Computed values

Compound  Space group  Case  Method  Remark  Result
hexagonal Cu$_{6}$AuAl  P-6m2  -  PET-OMAD-S (machine-learned potential)  without LO-TO splitting  maximum zone-center phonon frequency (no LO-TO splitting) 275 1/cm
B2 PdAl  Pm-3m  +2.4% biaxial strain in the (001) plane  HISS  doubtful: the k-mesh, or the interpolation on it, may be too coarse  E$_{strain}$ 11.44 meV/atom; average in-plane stress (σ$_{xx}$ + σ$_{yy}$)/2 (tensile > 0) 4.953 GPa